{"compound": "IrF6* + H* → IrF5* + HF* step on the (111) surface of Ir", "method": "optB88-vdW//rev-vdW-DF2", "remark": "the same calculation in rev-vdW-DF2 missed its lab check; the saddle is only one stage's, and another may be higher; DFT didn't follow the whole path", "energy barrier measured from the isolated adsorbed reactants [eV]": 0.95}
{"compound": "HfO2(-111) (monoclinic, clean surface)", "system": "surface Hf atom (bonded to 6 O, and to O of the adsorbate; 1.1 Å below the adsorbate-free surface's top heavy atom) beside intact adsorbed N2O, θ = 0.76 nm⁻²", "method": "PBEsol ΔSCF on r²SCAN+rVV10 geometries", "remark": "its lab check passed, but had no case like this; its calibration, in a metal, may not carry over; less sure for a transition metal in a compound", "EB(Hf 4f7/2) (adsorbate-free surface E_vac = 0, calibrated to one experimental line) [eV]": 21.54}
{"compound": "dissociation step *CNH → *NH + *C on the (0001) facet of Co", "method": "RPBE//rev-vdW-DF2", "activation energy from the adsorbed reactant [eV]": 1.57}
{"compound": "amorphous InGaZnO4 of low density (5.24 g/cm³)", "system": "In atom (bonded to 5 O at 2.10 to 2.19 Å), defect-free, quenched sample 8", "method": "r²SCAN with semicore states", "remark": "such values missed their lab check, which had only other elements; a learned potential made the glass", "¹¹⁵In NMR quadrupolar coupling parameter C_Q [MHz]": 376}
{"compound": "SiH4 on the Si(100)-(2×1):F surface, one F on every dimer atom", "system": "molecularly adsorbed at 0.85 per nm²", "method": "ωB97M-V//r²SCAN+rVV10", "remark": "not checked against measurements", "adsorption energy (negative if bound) [eV]": -0.28}
{"compound": "Ni(iPr-amd) adsorbed on Si-terminated NiSi2(111)", "system": "iPr-amd: N,N'-diisopropylacetamidinate", "method": "r²SCAN+rVV10//rev-vdW-DF2", "remark": "the same calculation in rev-vdW-DF2 missed its lab check", "E_form using solid Ni and CH4, NH3 and H2 gases as references [eV]": 5.32}
{"compound": "monoclinic ordered Sc0.125Al0.875N", "space_group": "Cm", "system": "In at the Al position, chemically ordered alloy, 2a site, 4 N neighbors, mean bond length 1.91 Å", "method": "DFT-r2SCAN", "Q_Bader(In), q = 0 [e]": 1.54, "Q_Bader(In), q = -1 [e]": 1.08, "Q_Bader(In), q = -2 [e]": 0.56}
{"compound": "one N atom replacing one O atom in amorphous Ga-Zn oxide (Ga:Zn atomic ratio 1:5)", "system": "O site originally coordinated by Ga (1.82 Å) and three Zn (1.94, 2.07 and 2.11 Å)", "method": "DFT-r2SCAN", "remark": "a learned potential made the glass; not checked against measurements, and a related check on crystals missed; one site in one model; includes a lasting rearrangement of the glass", "reaction energy for filling the oxygen vacancy with ½N2 (charge state 0 → -1, Fermi level at the CBM, negative if favorable) [eV]": 0.52, "reaction energy for filling the oxygen vacancy with ½N2 (charge state +2 → -1, Fermi level at the CBM, negative if favorable) [eV]": 0.27}
{"compound": "bare (110) face of tungsten", "system": "bis(cyclopentadienyl)dimethylhafnium adsorbed on a full inhibitor layer of ethanol (bound by EtOH → C2H5O* + ½ H2; 6.7 per nm²), less one molecule per cell,, in-plane cell area 1.48 nm²", "method": "transition-state theory on optB88-vdW//r²SCAN+rVV10", "remark": "not checked against measurements; the reference layer relaxed to a lower form; with estimated vibrations", "Arrhenius activation energy Ea,des for desorption of the intact molecule, T = 250 °C [eV]": 0.69, "log10 of the rate constant for non-dissociative desorption in s⁻¹ at 150 °C": 9.6, "log10 of the rate constant for non-dissociative desorption in s⁻¹ at 250 °C": 11.2, "log10 of the rate constant for non-dissociative desorption in s⁻¹ at 350 °C": 12.2}
{"compound": "H interstitial in an electrode/dielectric/electrode stack of amorphous Ta2O5 between TiN(001)", "system": "1.1 angstrom from the electrode's outer atomic plane at interface no. 1, 8.6×10¹³ per square centimetre", "method": "DFT-r2SCAN", "remark": "one site in one model", "electrons donated by the defect to the electrode (Bader)": 0.33, "d(H–N), shortest bond of the H atom [Å]": 1.02, "net Bader charge of the H atom [e]": 0.41}
{"compound": "5-layer stack of WSe2 in AbA BcB CaC AcA CbC stacking", "system": "registry given bottom first, anions in caps", "method": "HSE06 on r²SCAN+rVV10 geometries", "remark": "not checked against measurements", "conduction-band minimum (CBM) located 0.53 of the way from Γ to K, measured from the upper-surface vacuum level [eV]": -3.670, "fraction of the CBM state localized on layer 1 from the bottom [%]": 16, "fraction of the CBM state localized on layer 2 from the bottom [%]": 30, "fraction of the CBM state localized on layer 3 from the bottom [%]": 30, "fraction of the CBM state localized on layer 4 from the bottom [%]": 20, "fraction of the CBM state localized on layer 5 from the bottom [%]": 4}
{"compound": "threefold-coordinated Si atom (O_3≡Si•) near the interface of SiO2 on polar 4H-SiC faces", "system": "4.6 Å into the amorphous SiO2 from interface 1, the Si face, (0001), of 4H-SiC against SiO2, total charge 0, reaction: Si• + HF → Si-F + H", "method": "LC-ωPBE", "remark": "one path at one site in one model; the released atom ends up bonded, not free; an end point may not be fully relaxed; not checked against measurements", "ΔEFS vs. DB⁰ + HF(g) [eV]": -3.45, "reaction energy referenced to isolated reactants, with the products fully separated [eV]": -1.01}
{"compound": "Sc,Ta-codoped polar orthorhombic Hf0.5Zr0.5O2 (Pca2₁) with 6.25% Sc and 6.25% Ta on the cation sites", "system": "zero stress, one Hf14Zr14Sc2Ta2O64 SQS supercell, best unconstrained minimum-energy path found for switching 32 f.u.", "method": "r²SCAN+rVV10", "remark": "not checked against measurements", "polarization reversal barrier [meV per formula unit]": 54.3}
{"compound": "amorphous indium gallium zinc oxide with an atomic ratio of In:Ga:Zn = 1:1:2", "system": "O atom (bonded to 1 Ga and 3 Zn; 2.73 Å from the defect) at an O vacancy holding one H (charge -1; as H on metal; the missing O was bonded to 1 In and 2 Zn; nearest metals Zn at 1.6 Å, Zn at 1.9 Å, In at 2.0 Å, Zn at 3.0 Å and Zn at 3.1 Å)", "method": "LAK on r²SCAN geometries", "remark": "such values missed their lab check; a learned potential made the glass; it may ionize in a larger cell; metals trap two of the electrons, and in HSE06 such forms are almost never as stable as charge +1", "C_Q(¹⁷O) [MHz]": 2.74}
{"compound": "gas-phase dissociation AlCl(OSiMe3)⁺ (rearranged) → AlCl + OSiMe3⁺ (rearranged)", "method": "ωB97M-V//ωB97X-D3(BJ)", "remark": "not checked against measurements", "D(0 K) [eV]": 2.80}
{"compound": "clean CoSi2(111) with the surface stacking sequence Si/Co/Si", "system": "surface Si atom (bonded to 3 Co and 2 Si, and to Ta of the adsorbate; 0.1 Å above the adsorbate-free surface's top heavy atom) beside reacted Ta(NMe2)5 (split into C8H24N4Ta (on Co and Si) and C2H6N (on Si)), θ = 0.91 nm⁻²", "method": "r²SCAN on r²SCAN+rVV10 geometries", "remark": "other products may be lower", "ground-state Bader charge of Si [e]": 0.38, "Bader charge on Si in the core-hole state, including the charge of the hole [e]": -0.49}
{"compound": "gas-phase dissociative electron attachment e⁻ + B(OMe)2 → B(OMe) + OCH3⁻", "method": "B2GP-PLYP-D3(BJ)//ωB97X-D3(BJ)", "remark": "not checked against measurements", "thermochemical threshold at 0 K [eV]": 2.18}
{"compound": "O interstitial in 3:2:1 (In:Ga:Zn) amorphous In-Ga-Zn oxide", "method": "HSE06 (relaxed in HSE06)", "remark": "a learned potential made the glass; not checked against measurements, and a related check on crystals missed", "site-to-site standard deviation of the 0/-2 thermodynamic transition level [eV]": 0.16, "site-to-site standard deviation of the 0/-1 thermodynamic transition level [eV]": 0.34, "site-to-site standard deviation of the -1/-2 thermodynamic transition level [eV]": 0.22, "site-to-site standard deviation of the charge transition level ε(0/-2) relative to the VBM [eV]": 0.17, "site-to-site standard deviation of the charge transition level ε(0/-1) relative to the VBM [eV]": 0.34, "site-to-site standard deviation of the charge transition level ε(-1/-2) relative to the VBM [eV]": 0.24}
{"compound": "gas-phase reaction Rh(MeCp)(CO)2 → Rh(MeCp)(CO) + CO", "method": "ωB97M(2)//PBE0-D3(BJ)", "remark": "not checked against measurements; a ground state's spin is unsure", "bond dissociation enthalpy (BDE) at 298 K [kJ/mol]": 231.1}
{"compound": "reaction Ti(N(CH3)2)Cl* → TiCl* + N(CH3)2* on Al-terminated γ-TiAl(110)", "method": "optB88-vdW//rev-vdW-DF2", "remark": "this method puts whole depositions too far uphill", "energy change of the surface reaction, each species adsorbed on its own [eV]": 0.66}
{"compound": "Ag", "space_group": "Fm-3m", "system": "Co on Ag's site", "method": "DFT-PBEsol", "remark": "this method missed its lab check", "formation energy relative to the unstrained crystal at -1.5% hydrostatic volume strain [meV]": -63, "formation energy relative to the unstrained crystal at +1.5% hydrostatic volume strain [meV]": 59, "ΔEf at -2% biaxial strain in the (111) plane [meV]": -90, "ΔEf at +2% biaxial strain in the (111) plane [meV]": 94, "change in defect formation energy at -1% strain under uniaxial stress along [100] [meV]": -6, "change in defect formation energy at +1% strain under uniaxial stress along [100] [meV]": 6}
{"compound": "gas-phase dissociative electron attachment e⁻ + Mo(NtBu)F2 → Mo(NtBu)F + F⁻", "method": "PBE0-D3(BJ)//ωB97X-D3(BJ)", "remark": "not checked against measurements", "thermochemical threshold at 0 K [eV]": 1.99}
{"compound": "amorphous ternary oxide containing indium and gallium in a mole ratio of 1 to 1", "system": "O atom (of a hydroxyl; neighbours In at 2.18 Å (which has 6 O), In at 2.24 Å (6 O), In at 2.61 Å (5 O); H at 0.975 Å; 0.97 Å from the defect) at interstitial H (charge -1; as a hydroxyl; nearest metals In at 2.4 Å, In at 2.5 Å, Ga at 2.8 Å, In at 2.9 Å and In at 3.0 Å)", "method": "LAK ΔSCF on r²SCAN geometries", "remark": "a learned potential made the glass; it may ionize in a larger cell; metals trap two of the electrons, and in HSE06 such forms are almost never as stable as charge +1; includes a lasting rearrangement of the glass; without the cell's charged background, about 0.2 eV higher per unit of positive charge", "O 1s core-level binding energy shift relative to the O average in the defect-free film [eV]": 0.89}
{"compound": "SiBCN glass (H atomic fraction 8%, model stoichiometry Si28B24N54C8H10)", "system": "reaction Si-N + H2 → Si-H + H-N of one molecule with one Si-N bond, site: one bond selected for low TS energy, length: 1.97 Å, attacked Si neighbours: 4 N, leaving N neighbours: 1 B + 3 Si, angles to the bond at N: 82°, 106°, 126°", "method": "r²SCAN+rVV10", "remark": "this method missed its lab check on reaction energies; the glass is a bond-switching model; this glass's gap and easiest reactions may be those of defects", "ΔG_rxn (25 °C, each gas at 1 bar) [eV]": 0.59, "ΔG_rxn (400 °C, each gas at 1 bar) [eV]": 1.12, "ΔG_rxn (900 °C, each gas at 1 bar) [eV]": 1.87}
{"compound": "GaAs", "system": "interstitial N, defects of charge -1 at 1×10²⁰ cm⁻³, 300 K, single-mode relaxation time approximation, no scattering by free electrons or holes", "method": "PBEsol (partly with r²SCAN force constants) + T-matrix and Boltzmann transport", "remark": "the same calculation in r2SCAN missed its lab check on dopants that give free carriers; the defect's scattering is probably a little low; from a small supercell, whose images affect the defect strongly; rough, as it relaxed to another structure than r2SCAN's; that move may be an artifact of one k-point; rough, as its distortion may be an artifact of one k-point", "50% accumulation frequency of the lattice thermal conductivity [THz]": 1.6, "Λph at 50% cumulative κph [nm]": 80}
{"compound": "aqueous cleavage of the Si-O bond of Si(CH2NH2)(OH)2-OSiH3 (a cluster model of a low-k film or a silane's monolayer) by water (helped by H3PO4)", "system": "3 extra explicit H2O, [etchant] = 1 M, associative pathway", "method": "LC-ωPBE-D3(BJ)/SMD//B3LYP-D4", "remark": "this method missed its lab check", "ΔG of the reactant complex vs. separated reactants (25 °C) [kJ/mol]": -51.6, "Gibbs free energy change at 25 °C from the separated reactants to transition state 1 (Si-O bond-forming step) [kJ/mol]": -13.4, "ΔG of the first intermediate (adduct) vs. separated reactants at 25 °C [kJ/mol]": -16.5, "TS2 free energy referenced to the free reactants (H-transfer step, T = 25 °C) [kJ/mol]": -4.6, "Gibbs free energy change from the separated reactants to the second intermediate, an adduct, at 25 °C [kJ/mol]": -6.8, "ΔG(isolated reactants → TS3) at 25 °C with Si-O bond breaking and H transfer in TS3 [kJ/mol]": -3.6}
{"compound": "CH3C(ads) → CH3(ads) + C(ads) on mixed-terminated (Ni/Si) NiSi(111)", "method": "RPBE//rev-vdW-DF2", "activation energy from the adsorbed reactant [eV]": 2.19}
{"compound": "CHCHCHCHCHCHO* + O* → CHCHCHCHCHCO* + OH* step on the (111) surface of Rh", "method": "harmonic transition-state theory on RPBE//rev-vdW-DF2", "log10 of the forward rate constant in s⁻¹ at 200 °C, per site at unit coverages": -1.0, "log10 of the forward rate constant in s⁻¹ at 300 °C, per site at unit coverages": 1.5, "log10 of the forward rate constant in s⁻¹ at 400 °C, per site at unit coverages": 3.3, "300 °C reverse rate constant per site at unit coverages, log10(k/s⁻¹)": 0.2}
{"compound": "AlN", "space_group": "P63mc", "system": "periodically ordered alloy containing 1 Ga_Al per 4 Al lattice sites, B4 parent lattice, cell formula Al3GaN4, cell symmetry P3m1, total charge 0, complete (0001) planes of Ga, [0001] tensile test under uniaxial stress conditions", "method": "DFT-r2SCAN", "Ga-N bond length (most elongated bond of this type) under a tensile strain of 12.5% [Å]": 2.195, "Ga-N bond length (most elongated bond of this type) under a tensile strain of 15% [Å]": 2.305, "Ga-N bond length (most elongated bond of this type) under a tensile strain of 16.2% [Å]": 2.365, "Ga-N bond length (most elongated bond of this type) under a tensile strain of 17.5% [Å]": 2.447}
{"compound": "2×1-reconstructed (100) face of germanium with each row consisting of identically oriented OH–Ge–Ge–H dimers", "system": "band of the rock of CH3 bonded to C (the 2nd highest in wavenumber of 3 such; 3 modes per cell) at the reacting site after the step O-H* + Hf(NEtMe)4 → O-Hf(NEtMe)3* + HNEtMe, 1.3 nm² per periodic cell", "method": "rev-vdW-DF2", "remark": "not checked against measurements; the product may have lower forms", "out-of-plane IR intensity per cell [km/mol]": 7.9}
{"compound": "(101) surface of α-cristobalite SiO2 with a single-silanol density of 4.9 nm⁻²", "system": "etch step (*O)3Si(OCH3) + H2O(g) → (*O)3Si(OH) + CH3OH(g) (H2O replacing OCH3), A_cell = 1.63 nm²", "method": "transition-state theory on HSE06-D3(BJ)//r²SCAN+rVV10 with a ωB97M-V cluster correction", "remark": "r2SCAN+rVV10 missed its lab check on barriers", "base-10 logarithm of the reaction rate in s⁻¹ per unoccupied site, starting from the gaseous reactant at 1 Torr and 25 °C": -14.9, "base-10 logarithm of the reaction rate in s⁻¹ per unoccupied site, starting from the gaseous reactant at 1 Torr and 250 °C": -7.9, "base-10 logarithm of the reaction rate in s⁻¹ per unoccupied site, starting from the gaseous reactant at 1 Torr and 600 °C": -4.0, "log10 of the rate constant in s⁻¹ for reaction from the adsorbed state at 25 °C": -14.4, "log10 of the rate constant in s⁻¹ for reaction from the adsorbed state at 250 °C": -3.0, "log10 of the rate constant in s⁻¹ for reaction from the adsorbed state at 600 °C": 3.0}
{"compound": "Cu(100) (clean surface)", "system": "ordered monolayer of the phosphonic acid C12H11O3P (R-PO(OH)2 → RPO3H* + ½ H2, R = biphenyl-4-yl), 4.51 molecules per square nanometre, with 2 in the computational cell", "method": "BEEF-vdW on rev-vdW-DF2 geometries", "remark": "not checked against measurements", "ΔE_rxn per molecule (vs uncoated surface + gas, negative if favourable) [eV]": -1.66, "work function Φ of the uncoated substrate [eV]": 4.73}